Computed values

[PBE] tetragonal Li2FeInO4 (I-4m2): magnetisation μ0M in PBE = 0.00 T
[PBE] hexagonal FeInO3 (P63/mmc): magnetisation μ0M in PBE = 0.00 T
[PBE] Mn3FeSb4 (Cmce): magnetisation μ0M in PBE = 0.85 T
[PBE] tetragonal Co2IrPd2 (I4/mmm): magnetisation μ0M in PBE = 0.83 T
[PBE] full-Heusler Ni2MnGe: magnetisation μ0M in PBE = 0.96 T